Calculations on Ga3AlSb2P2 (space group Cmm2) with HSE06 yield a calculated smallest valence-to-conduction band gap at the same k-point of 0.961 eV.
With HISS, we obtain for YNiHgGe2 (space group I-4m2) a frequency of the lowest Γ-point optical mode (negative values denote imaginary frequencies) of 40.43 cm^-1.
With mBEEF, we obtain for Cu2GaAsSe4 (space group I-42m) a formation enthalpy of -0.21 eV atom⁻¹.
Calculations on InBiO4 (space group Cmmm) with PBEsol yield an arithmetic mean of the Voigt and Reuss shear moduli of 59.14 GPa, an E_Hill of 156.6 GPa, a polycrystalline Poisson's ratio ν (Hill average) of 0.324, a longitudinal wave velocity of the polycrystalline aggregate of 5.331 km/s, a transverse sound velocity vt of the polycrystalline aggregate of 2.720 km/s and a Debye temperature from elastic constants of 381.7 K.